DFT results

We ran r2SCAN+rVV10 on the reaction CH3* + H* → CH4(g) (recombinative desorption) at the two atoms of one dimer (Ge-CH3 and Ge-H) on Si(001)-(2×1), bare except at the reaction site (2.36 nm² cell) (remark: other bonds change too; the surface rearranged as it relaxed) and found that its d(C–H) at the TS (bond formed) is 1.53 Å, its d(Ge–C) at the TS (bond cleaved) is 2.18 Å, its d(Ge–H) at the TS (bond cleaved) is 1.97 Å and its lower bound on the imaginary mode frequency at the first-order saddle point is 1259 cm^-1.

We ran r2SCAN+rVV10 on the reaction Et* → CH2=CH2* + H* (ligand's decomposition on a metal; following C2H6 → Et* + H) on Mo(110) clean surface (1.12 nm² cell) and found that its d(C–H) at the TS (bond cleaved) is 1.60 Å and its lower bound on the imaginary mode frequency at the first-order saddle point is 945 cm^-1.